TASK on r²SCAN geometries predicts that β-phase Ga<sub>2</sub>O<sub>3</sub> (C2/m) at a doping level of 3.2×10²¹ cm⁻³ (Hf substituting for 8.33% of the Ga atoms) (uncharged dopants in a regular array, each next to 6 oxygen atoms, r2SCAN lattice as before doping, SOC ignored) (remark: not checked against measurements) has an electron Fermi energy referenced to the conduction band edge of 1.696 eV.